DFT results

[LDA] HfZr2TiO8 in Cm (remark: doubtful: it includes the strain energy of another functional's geometry): formation energy = -3.68 eV atom⁻¹
[SevenNet-0 (machine-learned potential)] IrRhNiAl3 in P3m1: formation energy = -0.92 eV atom⁻¹
[PBE] CoCu2Al in R-3m: formation energy = 0.05 eV atom⁻¹
[PBE] MgMn6Sn6 in P6/mmm: formation energy = 0.00 eV atom⁻¹
[PBE] monoclinic Si2CGe in Pm (remark: doubtful: it includes the strain energy of another functional's geometry): formation energy = 0.73 eV atom⁻¹
[PBE] monoclinic CoFeB2 in P21/m: formation energy = -0.37 eV atom⁻¹
[PBEsol] monoclinic cadmium metasilicate (CdSiO3) in Cm: formation energy = -1.94 eV atom⁻¹; vs lab value: CdSiO3 (phase not stated): formation enthalpy -271.06 kcal/mol (298 K)
[PBE+U] K2NiSe2O6 in R-3m: formation energy = -1.61 eV atom⁻¹
[PBE] tetragonal NbBiSn2O6 in P4/mmm: formation energy = -1.35 eV atom⁻¹
[MACE-MPA-0 (machine-learned potential)] tetragonal SnHfMg2O6 in I4/m: formation energy = -2.46 eV atom⁻¹
[PBE] rhombohedral ordered Zn0.5Hg0.5Se0.5Te0.5 in R3m: formation energy = -0.32 eV atom⁻¹
[PBE] CoNiSn2 in P-3m1: formation energy = 0.02 eV atom⁻¹
[PBE] tetragonal VPtLa2O6 in P4/mmm (remark: doubtful: it includes the strain energy of another functional's geometry): formation energy = -2.30 eV atom⁻¹
[SevenNet-0 (machine-learned potential)] Ga3PSb2 in I-4m2: formation energy = -0.19 eV atom⁻¹
[SevenNet-0 (machine-learned potential)] GeSb2S4, 2D form (remark: doubtful: it includes the strain energy of another functional's geometry): formation energy = -0.21 eV atom⁻¹
[r2SCAN] tetragonal AlRuLa2O6 in I4/m (remark: doubtful: it includes the strain energy of another functional's geometry): formation energy = -2.96 eV atom⁻¹